Computed values

slab model of the tetragonal Hf$_{0.5}$Zr$_{0.5}$O$_2$ (001) surface (P42/nmc, free-standing, 2 cation layers), indexed on a 3.6 × 3.6 × 5.2 Å cell, Hf and Zr in alternate planes, with 2 H2O taken up on each face per 26 Å² cell by HSE06 on r²SCAN+rVV10 geometries (remark: this method missed its lab check; it may have no barrier to the lower form; sensitive to the arrangement of H; only metastable; the k-mesh can miss a band edge) -> ionisation energy (from the bulk band edge, face with the higher vacuum level) 6.66 eV, ionisation energy (from the bulk band edge, face with the lower vacuum level) 6.14 eV
free-standing HfO$_2$ slab (parent phase: non-polar orthorhombic Pbcn, orientation: (011), cation layers: 3), indexed on a 4.9 × 5.7 × 5.2 Å cell, bare by HSE06 on r²SCAN+rVV10 geometries (remark: this method missed its lab check; it may have no barrier to the lower form; only metastable; the k-mesh can miss a band edge) -> ionisation energy (from the bulk band edge, face with the higher vacuum level) 7.87 eV, ionisation energy (from the bulk band edge, face with the lower vacuum level) 7.72 eV
m-HfO$_2$ (001) slab in vacuum (P21/c, 6 cation layers), 2×1 cell, bare, doped with 1 Be for Hf and 1 O vacancy per 53 Å² cell, dopants in the outermost cation layer by one-shot HSE06 on r²SCAN+rVV10 orbitals and geometries (remark: not checked against measurements; the k-mesh can miss a band edge) -> ionisation energy (face near the dopants) 7.88 eV, ionisation energy (far face) 8.07 eV, electron affinity (face near the dopants) 2.58 eV, electron affinity (far face) 2.78 eV, theoretical band gap (counting any surface states) 5.29 eV
substrate-free cubic CeO$_2$ film (Fm-3m fluorite phase, (100) orientation, 6 cation layers), with 1 × (O replaced by NH) on each face per 29 Å² cell by r²SCAN+rVV10 (remark: the same calculation in HSE06 missed its lab check; sensitive to the arrangement of H; the k-mesh can miss a band edge) -> ionisation energy (from the bulk band edge, mean of both faces) 6.86 eV
slab model of the tetragonal ZrO$_2$ (101) surface (P42/nmc, free-standing, 6 cation layers), indexed on a 3.6 × 3.6 × 5.2 Å cell, bare, doped with 1 Ce for Zr per 45 Å² cell, dopants in the middle layers by one-shot HSE06 on r²SCAN+rVV10 orbitals and geometries (remark: not checked against measurements; the k-mesh can miss a band edge) -> ionisation energy (mean of both faces) 7.88 eV, electron affinity (mean of both faces) 3.24 eV, theoretical band gap (counting any surface states) 4.65 eV
free-standing (100) slab of polar orthorhombic (Pca21) HfO$_2$ with 6 cation layers, polar axis c, 1×2 cell, bare, doped with 1 Y for Hf and 1 interstitial H per 51 Å² cell, dopants in the second cation layer by r²SCAN+rVV10 (remark: not checked against measurements; includes a move of the H to the surface; the k-mesh can miss a band edge) -> ionisation energy (face near the dopants) 6.10 eV, ionisation energy (far face) 7.67 eV, electron affinity (face near the dopants) 2.60 eV, electron affinity (far face) 4.17 eV, theoretical band gap (counting any surface states) 3.50 eV
slab model of the tetragonal ZrO$_2$ (110) surface (P42/nmc, free-standing, 6 cation layers), indexed on a 3.6 × 3.6 × 5.2 Å cell, with 1 HCl taken up on each face per 26 Å² cell by r²SCAN+rVV10 (remark: not checked against measurements; it may have no barrier to the lower form; sensitive to the arrangement of H; only metastable; the k-mesh can miss a band edge) -> ionisation energy (face with the higher vacuum level) 7.23 eV, ionisation energy (face with the lower vacuum level) 7.10 eV, electron affinity (face with the higher vacuum level) 3.34 eV, electron affinity (face with the lower vacuum level) 3.21 eV, theoretical band gap (counting any surface states) 3.89 eV
a free-standing (001) film of 6 cation layers cut from α-PbO2-type (Pbcn) TiO2, indexed on a 4.5 × 5.5 × 4.9 Å cell, 2×1 cell, with 3 H2O taken up on each face per 50 Å² cell by r²SCAN+rVV10 (remark: not checked against measurements; sensitive to the arrangement of H; the k-mesh can miss a band edge) -> ionisation energy (mean of both faces) 6.55 eV, electron affinity (mean of both faces) 3.58 eV, theoretical band gap (counting any surface states) 2.98 eV
(100) slab in vacuum with 6 cation layers cleaved from bulk θ-Al$_2$O$_3$ (space group C2/m), indexed on a 11.8 × 2.9 × 5.6 Å cell, 2×1 cell, with 1 × (3 O replaced by 2 N) on each face per 33 Å² cell by one-shot HSE06 on r²SCAN+rVV10 orbitals and geometries (remark: not checked against measurements; the k-mesh can miss a band edge) -> ionisation energy (mean of both faces) 6.97 eV, electron affinity (mean of both faces) 3.39 eV, theoretical band gap (counting any surface states) 3.58 eV
m-HfO$_2$ ($\bar{1}$11) slab in vacuum (P21/c, 6 cation layers), bare, doped with 2 Sc for Hf and 1 O vacancy per 44 Å² cell, dopants in the second cation layer by r²SCAN+rVV10 (remark: not checked against measurements; includes a move of the O vacancy to the surface; the k-mesh can miss a band edge) -> ionisation energy (face near the dopants) 6.12 eV, electron affinity (face near the dopants) 2.04 eV, electron affinity (far face) 2.76 eV, theoretical band gap (counting any surface states) 4.08 eV
free-standing (01$\bar{1}$1) film of 6 cation layers cut from hexagonal (P-3m1) La$_2$O$_3$, indexed on a 3.9 × 3.9 × 6.1 Å cell, 2×1 cell, with 2 × (O added as a peroxide) on each face per 55 Å² cell by one-shot HSE06 on r²SCAN+rVV10 orbitals and geometries (remark: this method missed its lab check; the k-mesh can miss a band edge) -> ionisation energy (from the bulk band edge, mean of both faces) 6.91 eV
antipolar Pbca ZrO$_2$ (001) slab in vacuum (6 cation layers), indexed on a 10.1 × 5.3 × 5.1 Å cell, bare, doped with 2 Gd for Zr and 1 O vacancy per 53 Å² cell, dopants in the outermost cation layer by one-shot HSE06 on r²SCAN+rVV10 orbitals and geometries (remark: not checked against measurements; includes a lasting rearrangement of the host; the k-mesh can miss a band edge; 4f levels left out) -> ionisation energy (face near the dopants) 7.52 eV, ionisation energy (far face) 7.60 eV, electron affinity (face near the dopants) 2.59 eV, electron affinity (far face) 2.67 eV, theoretical band gap (counting any surface states) 4.93 eV